Calculated properties

Within r2SCAN, Y3Ga12Al (space group P4/mmm) is found to have a permittivity at 633 nm (ε1) of -27 and a permittivity at 633 nm (ε2) of 32.

monoclinic AgSbSe2 (space group Cm, #8) was studied in r2SCAN+rVV10, where its permittivity at 633 nm (ε1) equals -7.3 and its permittivity at 633 nm (ε2) equals 20.